Simulation summary

With PBEsol on r²SCAN+rVV10 geometries, we obtain for bulk body-centred tetragonal (P42/mnm) AlN (remark: not checked against measurements) an E_rel (ref. bulk WZ, P63mc) of 76.8 meV per cation.